Simulation summary

Task: estimate the PET-MAD-S 1.6 (machine-learned potential) result for Zr2Al3 [Fdd2] (biaxially strained by -3% in the (001) plane, cell otherwise fixed).
Answer: elastic strain energy 28.99 meV atom⁻¹ and avg. in-plane stress (+ = tension) -8.972 GPa

Q: What does vdW-DF-C09 give for lithium hexahydridoplatinate(IV) (Li2PtH6) [Fm-3m] (ε_[110] = +2%, uniaxial)?
A: The elastic strain energy is 0.594 meV atom⁻¹ and the uniaxial tensile stress (negative in compression) is 1.208 GPa.

Q: What does EAM (force field) give for Co3Pt4Cu5 [P3m1] (ε_[11-20] = +0.75%, uniaxial)?
A: The elastic strain energy is 0.270 meV atom⁻¹ and the uniaxial tensile stress (negative in compression) is 0.895 GPa.

Q: What does PET-MAD-S 1.6+D3(BJ) (machine-learned potential) give for C3H9ClSi [P2_1/m] (sheared by +1.8% between the [001] and [010] axes)?
A: The elastic strain energy is 0.052 meV atom⁻¹ and the shearing stress (τ) is 0.081 GPa.